Simulation summary

With HISS + one-dimensional multiphonon theory with HSE06 coupling, we obtain for Be on Si's site next to Cl on C's site in 4H-SiC in P63mc (on the hexagonal site of C and the quasi-cubic site of Si, net spin 0 μB at charge +1 and 1 μB at charge 0, in a metastable form at charge +1) (remark: the carrier moves to other atoms on the way, and a lower barrier may exist; near or past the s-wave limit, so it only shows fast capture; such values missed their lab check badly, and real capture can be far faster) a direct multiphonon electron capture cross-section at 300 K, charge state +1 of 9.6e-14 cm².
With RPBE//r²SCAN+rVV10, we obtain for the etch step (*O)3SiF + HF(g) → (*O)2SiF2 + *OH (HF breaking the Si-O back bond) on α-cristobalite SiO2(101) with 4.9 NH2 per nm² (simulation box with 1.63 nm² in-plane area) (remark: r2SCAN+rVV10 missed its lab check on barriers; the surface is metastable, as it has a lower form) an E_act (adsorbed reactants → TS) of 1.59 eV, a saddle-point energy relative to the separated-reactant asymptote of 1.16 eV and a reverse activation energy of 0.65 eV.
With rev-vdW-DF2, we obtain for SiH3Cl adsorbed on Ni-terminated δ-Ni2Si(100) (axes b < a < c) precovered with 2.9 CH2CHCH2 per nm² (1.05 nm² cell) (remark: the layer rearranges into a higher form than its reference, and a lower one may exist) a shortest interfacial Si–Ni bond, adsorbate Si to surface Ni of 2.30 Å, a shortest interfacial H–Ni bond, adsorbate H to surface Ni of 1.53 Å, a longest Si-H bond length in the adsorbate of 1.80 Å and a d_Si–Cl of the adsorbed species of 2.14 Å.
Calculations on the reaction CO2* → CO* + O* on Ru(10-15) precovered with 8.9 CO per nm² (1.35 nm² cell) with r²SCAN+rVV10//rev-vdW-DF2 (remark: the same calculation in rev-vdW-DF2 missed its lab check on clean surfaces' barriers; the layer rearranges into a higher form than its reference, and a lower one may exist; the search may have missed a lower arrangement of the layer; any barrier to entering the layer is left out) yield a transition-state level on the energy profile, with the gas-phase reactant as zero of 0.06 eV.
Calculations on Bi replacing Mg in MgO (defect charge +3, conc. 1E20 cm-3, temp. 300 K, relaxation-time approx., w/o free-carrier scattering) with r²SCAN + T-matrix and Boltzmann transport (remark: this method missed its lab check on dopants that give free carriers; the defect's scattering is probably a little low) yield a phonon frequency at 50% cumulative lattice thermal conductivity of 6.7 THz and a cutoff phonon mean free path for 50% accumulation of κ_lat of 18 nm.
With r²SCAN ΔSCF on HSE06 geometries, we obtain for an N atom (bonded to 1 H at 1.01 Å and 2 Si at 1.67 to 1.72 Å; 5.7 Å from the defect's centre; 1.5 Å into the amorphous Si3N4 from the interface) at an N vacancy (charge 0; spin moment 1 μB; 1.2 Å into the amorphous Si3N4 from the interface) in a stack of Si3N4/Si(111) interface (remark: atoms' shifts narrowly missed their lab check; one small model of the interface; the mean of any spin-split line) a N 1s core-level shift with respect to the mean binding energy in the interior of a-Si3N4 without the defect of 0.12 eV.
With HSE, we obtain for Cl on O's site next to N on O's site in α-Al2O3 in R-3c (in its lowest form at each charge) (remark: not checked against measurements) a defect relaxation volume in charge state +2 at E_F = E_VBM of 14.5 Å^3, a relaxation volume in charge state +2 with the Fermi level at the conduction band minimum of 30.9 Å^3, a ∂E^f/∂ε_biax, (001) plane, tensile ε > 0, q = +2, E_F = VBM of -241 meV/%, a strain derivative of the defect formation energy for uniaxial stress along [100] (tensile strain positive), charge state +2, E_F at the VBM, minimum over defect orientations of -112 meV/% and an upper limit over orientations of the formation energy vs. tensile strain slope, uniaxial stress along [100], charge +2, Fermi energy at the valence band edge of -53 meV/%.
Calculations on an ordered monolayer of the thiol C11H24OS (R-SH → RS* + ½ H2, R = 11-hydroxyundecyl) on Ta(110) (clean surface) (5.21 molecules/nm², 2 per cell) with optB88-vdW on rev-vdW-DF2 geometries (remark: this kind of calculation missed its lab check; such changes were mostly too negative; noisy by about 0.05 eV) yield a coating-induced work function change of -1.90 eV.
With r²SCAN, we obtain for diffusion of the pair of substitutional Cl and a vacancy on Si sites along the (011) twin boundary in MnP-type NiSi (remark: not checked against measurements) an activation energy for migration along [100] of 1.45 eV, an activation energy for migration along [01-1] of 1.41 eV, a lowest activation energy for migration along the boundary minus that in the bulk of -0.04 eV and a migration barrier in the easiest direction minus the bulk's, plus the segregation energy of -0.46 eV.
Calculations on C replacing O in ordered Hf0.5Zr0.5O2 in Pc (on the O sublattice with 1 Hf and 2 Zr neighbours, average bond length 2.11 Å, total magnetization 1 μB for q = +1 and 0 μB for q = 0, in a metastable structure at q = +1) with HISS (remark: one charge is never the lowest (negative U); such barriers missed their lab check, and real ones can be far lower) yield a classical barrier for electron capture at charge state +1 (configuration-coordinate diagram) of 0.80 eV and an E_b (Marcus), electron capture, q = +1 of 0.60 eV.
Calculations on a F interstitial in hexagonal Ti2AlN in P6_3/mmc (in equilibrium with HF and H2 at 1 bar each, compound phases excluded) with r²SCAN (remark: not checked against measurements) yield a base-10 logarithm of the solid solubility of fluorine at 100 °C in atoms per matrix atom of -6.1, a base-10 logarithm of the solid solubility of fluorine at 400 °C in atoms per matrix atom of -5.6 and a base-10 logarithm of the solid solubility of fluorine at 800 °C in atoms per matrix atom of -5.2.
Calculations on B on Al's site next to Ga on Al's site in wurtzite AlN in P63mc (charge +1, spin 1/2, about C1 symmetry, nucleus: Ga with 4 N at 1.93 to 2.04 Å, part of the defect, 3.74 Å from the atom with the most spin) with DD-PBE0 on HSE06 geometries yield an e²qQ/h for ⁶⁹Ga of 16.4 MHz and an atomic spin population (Voronoi partitioning) of 0.000 electrons.
Calculations on the reaction Sc(Me-amd)3* → Sc(Me-amd)2* + Me-amd* on Al/Sc-terminated Al3Sc(111) precovered with 6.9 H per nm² (2.03 nm² cell, Me-amd: N,N'-dimethylacetamidinate) with harmonic transition-state theory on rev-vdW-DF2 (remark: this method missed its lab check on clean surfaces' barriers; the layer rearranges into a higher form than its reference, and a lower one may exist; the search may have missed a lower arrangement of the layer; may be too fast, as any rise to the separated fragments isn't counted) yield a log10(k_f/s⁻¹) at 200 °C of 9.5, a log10(k_f/s⁻¹) at 300 °C of 10.1, a log10(k_f/s⁻¹) at 400 °C of 10.5 and a log10 of the reactive sticking coefficient at 300 °C, neglecting site blocking by the layer of 0.0.
With HSE, we obtain for Sc on Hf's site next to Si on Hf's site in monoclinic HfO2 in P21/c (charge 0, spin 1/2, about C1 symmetry, nucleus: Hf with 7 O at 2.02 to 2.33 Å, 3.54 Å from the atom with the most spin) (remark: a lower, rearranged state exists; the isotropic part lacks core polarization) a principal component of A(¹⁷⁷Hf) with the smallest absolute value of -7.94 MHz, a principal component of A(¹⁷⁷Hf) with the second-largest magnitude of -9.76 MHz and a largest-magnitude principal value of the ¹⁷⁷Hf hyperfine tensor of -10.3 MHz.
Calculations on the band of the antisymmetric C-H stretch of CH3 bonded to Si (6 modes per cell) at the reacting site after the step SiMe3(NMe2) → SiMe3* + NMe2* on bare (100)-oriented Cu (computational cell 1.0 nm² in area) with r²SCAN+rVV10 (remark: not checked against measurements; the product may have lower forms) yield a per-cell infrared absorption intensity for light polarized normal to the surface of 20 km/mol.
Calculations on NiCpN adsorbed on Al-terminated NiAl(100) with rev-vdW-DF2 (remark: this method missed its lab check) yield a formation energy ΔE_f with respect to solid nickel and gaseous CH4, NH3 and H2 of 4.09 eV.
With rev-vdW-DF2, we obtain for gaseous B3N9Cl6 (SMILES N#[N+]N1[B-](Cl)(Cl)N([N+]#N)[B-](Cl)(Cl)N([N+]#N)[B-]1(Cl)Cl) (from the crystal, s.g. P21/c, 4 f.u./primitive cell) an electric dipole moment of 0.74 D, a lowest harmonic vibrational frequency of 5 1/cm, a mean r(B–Cl) of 1.817 Å and a mean r(B–N) of 1.599 Å.
Calculations on the surface step Al(CH3CH(CH2)CH3)2(EtCp)(a) → Al(CH3CH(CH2)CH3)2(a) + EtCp(a) on Al/Ru-terminated RuAl (110) with harmonic transition-state theory on RPBE//rev-vdW-DF2 yield a log₁₀(k_−1/s⁻¹), reverse step, per site with θ = 1 for each reacting adsorbate, T = 300 °C of 6.2 and a log10 of the reactive sticking coefficient at 300 °C of -4.0.
Calculations on a defect pair of Be replacing Ga and a H interstitial in GaN (minimum-energy configuration at every charge state) with HSE (remark: not checked against measurements) yield a relaxation volume of the defect with charge 0 of -1.8 Å^3, a strain derivative of the formation energy in charge state 0 under tensile biaxial strain in the (001) plane of 139 meV/% and a dE_f/dε (uniaxial stress ∥ [100], tensile ε > 0, q = 0) of 47 meV/%.
Calculations on the band of the antisymmetric Mo-O stretch of O bonded to Ir and Mo (one mode per cell) at the reacting site before the step MoO2Cl* → MoO2* + Cl* (earlier: MoO2Cl2 dissociates at its bond to Cl) on bare (111)-oriented Ir (computational cell 1.0 nm² in area) with rev-vdW-DF2 (remark: such values missed their lab check in r2SCAN+rVV10) yield a ν̃_harm of 762 1/cm.
With rev-vdW-DF2, we obtain for the splitting of an AlH adsorbate into aluminum and hydrogen adatoms on the Ni2Al3(10-11) face terminated by its aluminum layer an Al-H separation at the saddle point for the dissociating bond of 2.78 Å, a magnitude of the TS imaginary frequency with the slab atoms held fixed of 359 1/cm, a net atomic Bader charges summed over the adsorbate in the transition state of -0.64 e and a zero-point vibrational energy correction to the forward reaction barrier of -0.04 eV.
With PBEsol on HSE06 geometries, we obtain for a defect pair of P at a substitutional site and a lattice vacancy in Ge (at the measured lattice, charge 0, spin 1/2, about Cs symmetry, nucleus: Ge with 4 Ge at 2.45 to 2.46 Å, 4.16 Å from the atom with the most spin) (remark: probably depends on the cell's size; sensitive to the k-mesh) an atomic spin population (Voronoi partitioning) of 0.029 electrons.
Calculations on the gas-phase ligand exchange SiF4 + TiCl4 → SiClF3 + TiCl3F with ωB97X-D3(BJ) yield a new Si–Cl bond length in the first product of 2.00 Å, a Mayer bond order of the new Si-Cl bond in the first product of 1.28, a Hirshfeld atomic charge of silicon in product 1 of 0.59 e, an interatomic distance R(Ti-F) of the newly created bond in the second product of 1.73 Å, a Mayer bond order (MBO) of the newly formed Ti–F bond in the second product of 1.03 and a Hirshfeld (stockholder) charge on the second product's Ti atom of 0.52 e.
With RPBE on r²SCAN geometries, we obtain for Sn migration by the vacancy mechanism in Nb2N in P-31m (on Nb's site, paired with a vacancy of Nb, rich limits set by the pure elements or spontaneous vacancies, ignoring other compounds) (remark: the same calculation in r2SCAN missed its lab check; diffusion in real samples may be far faster) a diffusion activation energy at the equilibrium vacancy concentration under Nb-rich conditions of 5.38 eV and a diffusion activation energy at the equilibrium vacancy concentration under N-rich conditions of 4.16 eV.
Calculations on an O atom (bonded to 2 Ga and 2 Zn; 3.35 Å from the defect) at interstitial H (charge -1; as H on metal; nearest metals Ga at 1.6 Å, Zn at 1.8 Å, Ga at 3.0 Å, Ga at 3.1 Å and Ga at 3.2 Å) in amorphous Ga-Zn oxide (Ga:Zn = 2:1) with r²SCAN (remark: not checked against measurements; a learned potential made the glass; usually not the lowest form at this charge; includes a lasting rearrangement of the glass; without the cell's charged background, about 0.2 eV higher per unit of positive charge; with the core hole its sign may differ) yield an initial-state O 1s core-level binding energy shift relative to the O average in the defect-free film of 0.29 eV and an initial-state ΔBE(O 1s) vs. the same atom without the defect of -0.54 eV.
With HSE06 on r²SCAN geometries, we obtain for an O atom (bonded to 3 Ga; 2.16 Å from the defect) at an O vacancy holding one H (charge +1; as H on metal; the missing O was bonded to 3 Ga; nearest metals Ga at 1.8 Å, Ga at 1.8 Å, Ga at 2.0 Å, Zn at 2.9 Å and Ga at 3.0 Å) in amorphous Ga-Zn mixed oxide with a molar Ga-to-Zn ratio of 5:1 (remark: such values missed their lab check; a learned potential made the glass) a ¹⁷O quadrupole coupling C_Q (eQV_zz/h) of 5.18 MHz.
With PBEsol ΔSCF on r²SCAN geometries, we obtain for Au replacing Ti in antiferrodistortive SrTiO3 (charge +1, atom: O with 1 Au at 1.98 Å, 1 Ti at 2.01 Å and 4 Sr at 2.58 to 3.00 Å, 2.0 Å from the defect) (remark: such values missed their lab check) an O 1s BE shift referenced to the same crystallographic site in the pristine host of 0.57 eV and an O 1s binding energy minus its site-averaged value in the defect-free lattice of 0.57 eV.
With rev-vdW-DF2, we obtain for Al(CH3CH(CH2)CH3)2Cl adsorbed on Al-terminated D023-ZrAl3(110) (remark: some starts fell apart, so it may be short-lived) a shortest Al(adsorbate)–Al(surface) bond length of 2.69 Å, a shortest interfacial Al–Zr bond, adsorbate Al to surface Zr of 2.97 Å, a shortest interfacial C–Al bond, adsorbate C to surface Al of 2.25 Å, a shortest interfacial Cl–Al bond, adsorbate Cl to surface Al of 2.37 Å, a longest Al-C bond length in the adsorbate of 2.23 Å and a maximum C–C bond distance in the adsorbate of 1.55 Å.
Calculations on vacancy-compensated Sc-doped HfO2 in the antipolar Pbca structure, 6.25% Sc on cation sites, 1.56% V_O on O sites (polar-phase (111) in-plane lattice, ε_∥ = +2%, this phase in its lowest-energy epitaxial orientation, single quasirandom Hf30Sc2O63 supercell) with r²SCAN+rVV10 (remark: not checked against measurements) yield an energy referenced to the polar Pca21 film of -1.6 meV per formula unit.
Calculations on the reaction H2(g) + Cl* → H* + HCl(g) (exchange with a surface group; the molecule's H atom bonds to the surface group's Cl atom, and the rest of the molecule stays on the surface) at a surface Ga atom on otherwise clean GaAs(001)-c(4×4)α (neighbouring As with an attached H, centre dimer of its block, surface cell of 1.28 nm²) with r²SCAN+rVV10 (remark: not checked against measurements) yield an adsorption energy before reaction (negative if bound) of -0.09 eV, a reaction energy from separated reactants to separated products of 1.05 eV, a reaction energy ΔE, separated reactants → adsorbed products (before desorption) of 0.89 eV and a desorption energy of the gaseous product of 0.16 eV.
Calculations on a defect pair of Li replacing Ga and S replacing O in beta-Ga2O3 in C2/m (charge -1, spin 1/2, on the Ga site with 4 O at a mean 1.84 Å and the O site with 3 Ga at a mean 1.91 Å, about Cs symmetry, nucleus: O with 3 Ga at 1.83 to 1.95 Å, 2.96 Å from the atom with the most spin, mean of 2 alike) with PBEsol on HSE06 geometries (remark: this charge is never the stable one) yield an isotropic hyperfine interaction with the oxygen-17 nucleus of -7.01 MHz, an axial component of the ¹⁷O hyperfine tensor, (A∥ − A_iso)/2 of -4.88 MHz, a ¹⁷O quadrupole coupling constant of 5.44 MHz and an atomic spin population (Voronoi partitioning) of 0.030 electrons.
Calculations on an O atom (bonded to 3 Hf at 2.03 to 2.14 Å; 2.8 Å from the defect's centre; 7.2 Å into the amorphous HfO2 from the interface) at an O vacancy (charge 0; 6.6 Å into the amorphous HfO2 from the interface) in a stack of HfO2/Si(001) interface with HSE (remark: one small model of the interface) yield an IAO partial charge on O in the ground state of -0.74 e.